Crystal & Case & Theory & Remark & Result \\
\hline
isolated slab with 8 metal-atom layers built from bulk antipolar Pbca Hf$_{0.5}$Zr$_{0.5}$O$_2$ in the (201) orientation & indices defined for lattice constants 10.0, 5.2, 5.1 Å, hafnium and zirconium occupying alternate planes, double-sided adsorption with 6 H$_2$O per side in a 75 Å² cell & PBEsol on r2SCAN+rVV10 geometries & not checked against measurements & excess energy over the bulk monoclinic (P21/c) polymorph and free H$_2$O molecules at 0 K -15.5 meV per cation; E$_{rel}$ of the parent crystal (reference: bulk monoclinic P21/c) 40.9 meV per cation \\
free-standing ZrO$_2$ slab (parent phase: tetragonal P42/nmc, orientation: (001), cation layers: 4) & indexed with a = 3.6 Å, b = 3.6 Å, c = 5.2 Å, coverage of 2 H$_2$O per 26 Å² on each surface & HSE06 on r2SCAN+rVV10 geometries & not checked against measurements; it may have no barrier to the lower form; only metastable & excess energy over the bulk monoclinic (P21/c) polymorph and free H$_2$O molecules at 0 K 164.8 meV per cation \\